Computed values

Calculations on Ag₄In₂Zn (space group C2/m, No. 12) with HSE06 yield a density of states within about 0.2 eV of the Fermi energy of 0.258 states/eV per atom.
Calculations on ordered Hf₁.₅Zr₀.₅Pd (space group P4mm, No. 99) with r2SCAN yield a V/N of 19.4 Å^3/atom.
Calculations on W substituting for Mo (site 2 of 2) in Cu3Mo2O9 (space group P-1) (1 in 4) with r2SCAN+rVV10 yield a net spin magnetic moment per cell of 6 μ_B and a max. atomic spin moment ms of 0.702 μ_B.
Calculations on Ir₂Rh(0001) surface (space group P3̄m1, No. 164) (t_film = 13.2 Å) with PBEsol yield a WF of 5.62 eV.
With PBEsol, we obtain for GeHgSr₂ (space group Fm3̄m, No. 225) a V/N of 28.6 Å^3/atom.
Experimentally, bulk Au5Sn (R32) has a band gap of 0 eV (a metal, no gap). With PBEsol, we obtain for ζ′-Au₅Sn(101̄0) surface (t_film = 7.4 Å) a calculated electronic band gap of 0.00 eV.
Calculations on the In_{Au} defect (14-fold site) in Au₄Ca₃Sn (space group R3̄m, No. 166) (sublattice concentration 1/16) with r2SCAN yield a unit-cell edge length a of 5.037 Å, a lattice parameter c of 25.01 Å, an average distance from the dopant site to its 14 nearest neighbors of 3.332 Å and a change in average atomic volume of 1.368 %.
Calculations on La2Rh3GaSi4 (space group P-4m2) with HSE06 yield a density of states within about 0.4 eV of the Fermi energy of 0.427 states/eV per atom.
Calculations on Cd₂MgS₄Zn (space group R3m, No. 160) with GAM yield an average electronic part of the relative permittivity of 4.873 and an isotropically averaged refractive index n(λ → ∞) of 2.208.
Calculations on MnPdGa2 (space group P4/mmm) with PBEsol yield a net magnetization of 0.52 Bohr magnetons per atom.
Calculations on SbSe₈V₄(001) surface (space group F4̄3m, No. 216) (t_film = 15.3 Å) with HSE06 (remark: doubtful: it includes the strain energy of another functional's geometry) yield a surface energy γ of 0.03 J/m^2.
With r2SCAN, we obtain for a neutral Cr interstitial in CuCrS2 (space group R3m) (28-atom cell) a net spin magnetic moment per cell of 25 μ_B and a max. atomic spin moment ms of 3.495 μ_B.